Computed values

1. bixbyite scandium oxide, N substituting for O (N_O), charge state -1, C1 symmetry: DFT-r2SCAN average N–Sc bond length over 4 bonds to the defect N 2.068 Å, total magnetic moment (spin contribution) 0 μB